Within r2SCAN-D4/SMD//B3LYP-D4, the aqueous cleavage of the Si-Si bond of SiH2(OH)-SiH2BH3⁻ (a cluster model of boron-doped silicon) by F⁻ (associative alternative to the lowest reaction path identified, at 1 M etchant with 3 more explicit waters) (remark: this method missed its lab check; rough, as a constrained structure stands in for a saddle; continuum solvation is poor at so high a charge) is found to have a Gibbs energy barrier at 25 °C (largest rise from the reactants or any minimum reached first) of 119.3 kJ/mol.